Computed values

Within r2SCAN on HSE06 geometries, B on Ga's site next to interstitial N in wurtzite GaN (P63mc) (charge 0, spin 1/2, about Cs symmetry, nucleus: Ga with 4 N at 1.92 to 1.94 Å, 2.97 Å from the atom with the most spin) is found to have a ⁶⁹Ga quadrupolar coupling constant CQ of 11.5 MHz and a net spin within the atom's Voronoi cell of 0.000 electrons.